DFT results

amorphous SiO2 surface carrying 4.1 × 10¹⁴ OH/cm², band of the symmetric C-H stretch of CH3 bonded to N (one mode per cell) at the reacting site after the step O-H* + (O)2Hf(NEtMe)2* → (O)3Hf(NEtMe)* + HNEtMe (earlier: Hf(NEtMe)4 binds at O-H and loses NEtMe as HNEtMe, then the grafted group loses NEtMe as HNEtMe to another O-H), A_cell = 1.5 nm² | GGA-PBEsol (remark: such values missed their lab check in r2SCAN+rVV10; one small patch, and a learned potential made the glass; the product may have lower forms) | harmonic frequency ω 2898 cm^-1
C-type yttrium oxide, Zr–O complex (Zr_Y–O_i), charge -1, C1 symmetry, local vibrational mode: the highest of 3, mainly a stretch of Zr-O | r2SCAN meta-GGA (remark: its lab check passed, but had no case like this) | harmonic frequency ω 677 cm^-1 | harmonic wavenumber after ¹⁶O → ¹⁸O isotopic substitution of the defect's oxygen 665 cm^-1